ZrSiC₂ in P3m1, no. 156 by PBEsol on HSE06 bands + SOC (remark: doubtful) => hole mobility at 300 K (along c) 5.548 cm²/(V s)